MS2 run on KAuSeO6 in P312, at 4 GPa finished: computed direct band gap = 1.959 eV
rVV10 run on CdSb4Te7 in #164 finished: lowest q = 0 optical phonon frequency ν_opt (minus sign if imaginary) = 18.68 cm⁻¹
LDA run on AlP in P63/mmc, at 2 GPa, started as P63/mmc finished: ⟨v_F⟩ = 4.923 10⁵ m/s
CHGNet 0.3.0 (machine-learned potential) run on ordered Mg0.75Cd0.25 in #221, +2.4% uniaxial deformation along [001] finished: cell volume per atom = 22.2 A^3/atom